DFT results

Within DFT (PBE), a (100) film of MoSi2 (about 8 Å thick) is found to have a near-Fermi-level density of states (DOS, window half-width ≈ 0.2 eV) of 0.573 states/eV per atom.
Within rVV10, MoReS4 (molybdenum rhenium sulfide) (space group Cm) is found to have a near-Fermi-level density of states (DOS, window half-width ≈ 0.2 eV) of 0.442 states/eV per atom.
The (10-10) surface of TiVC2 (space group R-3m) (4.3 Å film) was studied in DFT (r2SCAN), where its near-Fermi-level density of states (DOS, window half-width ≈ 0.2 eV) equals 0.559 states/eV per atom.
A (10-10)-oriented surface of ThRhAl intermetallic (space group P-62m) (12.3 Å film) was studied in DFT (r2SCAN), where its near-Fermi-level density of states (DOS, window half-width ≈ 0.2 eV) equals 0.633 states/eV per atom.
Within DFT (PBE), 2H-TaS2 (space group P63/mmc) is found to have a near-Fermi-level density of states (DOS, window half-width ≈ 0.2 eV) of 0.747 states/eV per atom.
Within vdW-DF-C09, a (100)-oriented surface of Ni2GaBi intermetallic (space group Pmn21) (6.1 Å film) is found to have a near-Fermi-level density of states (DOS, window half-width ≈ 0.2 eV) of 0.729 states/eV per atom.
The (11-20) surface of NbS (space group P-6m2) (4.9 Å film) was studied in WC, where its near-Fermi-level density of states (DOS, window half-width ≈ 0.2 eV) equals 0.211 states/eV per atom.
A (11-20)-oriented surface of PtAu intermetallic (space group P-6m2) (9.7 Å film) was studied in r²SCAN+rVV10 (remark: doubtful), where its near-Fermi-level density of states (DOS, window half-width ≈ 0.2 eV) equals 0.604 states/eV per atom.
The (100) surface of LaPd2Sb2 (space group P4/nmm) (4.7 Å film) was studied in r²SCAN+rVV10, where its near-Fermi-level density of states (DOS, window half-width ≈ 0.2 eV) equals 0.528 states/eV per atom.
A (100)-oriented surface of NaAlGe (sodium aluminum germanide) (space group P4/nmm) (8.3 Å film) was studied in DFT (PBEsol) (remark: doubtful), where its near-Fermi-level density of states (DOS, window half-width ≈ 0.2 eV) equals 0.118 states/eV per atom.
Within DFT (PBE), a (100)-oriented surface of Al3In intermetallic (space group I4/mmm) (10.5 Å film) is found to have a near-Fermi-level density of states (DOS, window half-width ≈ 0.2 eV) of 0.466 states/eV per atom.
AuIn2 (space group P4/nmm) was studied in DFT (PBE), where its near-Fermi-level density of states (DOS, window half-width ≈ 0.2 eV) equals 0.392 states/eV per atom.
A (100)-oriented surface of TiMoN (titanium molybdenum nitride) (space group I-4m2) (6.4 Å film) was studied in DFT (LDA), where its near-Fermi-level density of states (DOS, window half-width ≈ 0.2 eV) equals 0.897 states/eV per atom.
Within DFT (PBEsol), ZrTiGe2 (zirconium titanium germanide) (space group Amm2) is found to have a near-Fermi-level density of states (DOS, window half-width ≈ 0.2 eV) of 0.466 states/eV per atom and an avg. Fermi velocity v_F of 3.671 10⁵ m/s.
A (11-20)-oriented surface of Hf2Zr2N3 (hafnium zirconium nitride) (space group R3m) (6.4 Å film) was studied in r²SCAN+rVV10, where its near-Fermi-level density of states (DOS, window half-width ≈ 0.2 eV) equals 0.591 states/eV per atom.
Within DFT (PBEsol), the (100) surface of BaPtSi3 (space group I4mm) (6.6 Å film) is found to have a near-Fermi-level density of states (DOS, window half-width ≈ 0.2 eV) of 0.504 states/eV per atom.
Bi2Te3-type In2Te3 was studied in DFT (LDA), where its near-Fermi-level density of states (DOS, window half-width ≈ 0.2 eV) equals 0.287 states/eV per atom.
Within r²SCAN+rVV10, a 2D form of WTe2 (tungsten telluride) (space group Pmn21) (2 layers) is found to have a near-Fermi-level density of states (DOS, window half-width ≈ 0.2 eV) of 0.157 states/eV per atom.
Within DFT (r2SCAN), the (010) surface of AlBNAs (space group Cm) (3.9 Å film) is found to have a near-Fermi-level density of states (DOS, window half-width ≈ 0.2 eV) of 0.434 states/eV per atom.
Within DFT (r2SCAN), a 2D form of BiVP2Br2 (space group Pm) (1 layer) (remark: doubtful) is found to have a near-Fermi-level density of states (DOS, window half-width ≈ 0.2 eV) of 0.300 states/eV per atom and a spin polarization ratio near the Fermi energy of 52.13 %.
A (100)-oriented surface of NbCoNiSi2 (niobium cobalt nickel silicide) (space group I-4m2) (7.1 Å film) was studied in DFT (PBE), where its near-Fermi-level density of states (DOS, window half-width ≈ 0.2 eV) equals 0.905 states/eV per atom.
Within optB88-vdW, the (10-10) surface of Pd6GeSi2 (space group P-62m) (22.7 Å film) is found to have a near-Fermi-level density of states (DOS, window half-width ≈ 0.2 eV) of 0.216 states/eV per atom.
the L10 NiFe (110) surface (space group P4/mmm) (5.3 Å film) was studied in DFT (PBE) (remark: doubtful: the k-mesh, or the interpolation on it, may be too coarse), where its near-Fermi-level density of states (DOS, window half-width ≈ 0.2 eV) equals 1.004 states/eV per atom and its spin polarization ratio near the Fermi energy equals -67.38 %.
Within DFT (PBE), a (10-10)-oriented surface of HfTa2C3 (hafnium tantalum carbide) (space group P-3m1) (5.5 Å film) is found to have a near-Fermi-level density of states (DOS, window half-width ≈ 0.2 eV) of 0.515 states/eV per atom.